Computed values

V2ZrO6 (Cm, monoclinic) / DFT-HSE06 / calculated band gap 1.94 eV